Calculations on the KTaSBr4 (100) surface [C2, No. 5] with r²SCAN+rVV10 yield a CBM depth below vacuum (semi-local functional) of 4.86 eV and a semilocal ionisation potential IP = E_vac − E_V of 7.00 eV. With r²SCAN+rVV10, we obtain for the (10-10) surface of LaPO4 [P6222] a CBM depth below vacuum (semi-local functional) of 1.92 eV and a semilocal ionisation potential IP = E_vac − E_V of 7.59 eV. Calculations on the (10-14) surface of NaBiTe2 [R-3m] with r²SCAN+rVV10 yield a CBM depth below vacuum (semi-local functional) of 3.55 eV and a semilocal ionisation potential IP = E_vac − E_V of 5.05 eV. With r²SCAN+rVV10, we obtain for the Sm3GaO6 (110) surface [Cmc21, No. 36] (remark: 4f levels left out) a CBM depth below vacuum (semi-local functional) of 1.15 eV and a semilocal ionisation potential IP = E_vac − E_V of 5.41 eV. With r²SCAN+rVV10, we obtain for the (0001) surface of thorium nitride fluoride (ThNF) [R-3m, No. 166] a CBM depth below vacuum (semi-local functional) of 1.75 eV and a semilocal ionisation potential IP = E_vac − E_V of 4.30 eV. Calculations on the NaTlO (100) surface [C2/m, No. 12] with r²SCAN+rVV10 yield a CBM depth below vacuum (semi-local functional) of 3.19 eV and a semilocal ionisation potential IP = E_vac − E_V of 4.21 eV. Calculations on the (011) surface of cadmium pyrophosphate (Cd2P2O7) [P-1, No. 2] with r2SCAN meta-GGA yield a CBM depth below vacuum (semi-local functional) of 4.16 eV and a semilocal ionisation potential IP = E_vac − E_V of 7.73 eV. Calculations on the tetragonal sodium alanate (001) surface with r²SCAN+rVV10 yield a CBM depth below vacuum (semi-local functional) of 1.62 eV and a semilocal ionisation potential IP = E_vac − E_V of 6.74 eV. With r²SCAN+rVV10, we obtain for the Ag2BeSiTe4 (102) surface [I-4, No. 82] a CBM depth below vacuum (semi-local functional) of 3.90 eV and a semilocal ionisation potential IP = E_vac − E_V of 5.26 eV. With r2SCAN meta-GGA, we obtain for the (100) surface of calcium thiocyanate (Ca(SCN)2) [C2/c, No. 15] a CBM depth below vacuum (semi-local functional) of 2.97 eV and a semilocal ionisation potential IP = E_vac − E_V of 6.83 eV. Calculations on the (001) surface of germanium disulfide (GeS2) [P42/nmc, No. 137] with r²SCAN+rVV10 yield a CBM depth below vacuum (semi-local functional) of 4.32 eV and a semilocal ionisation potential IP = E_vac − E_V of 5.92 eV. Calculations on the (101) surface of potassium cadmium trichloride (KCdCl3) [Pnma, No. 62] with r2SCAN meta-GGA yield a CBM depth below vacuum (semi-local functional) of 3.27 eV and a semilocal ionisation potential IP = E_vac − E_V of 7.58 eV.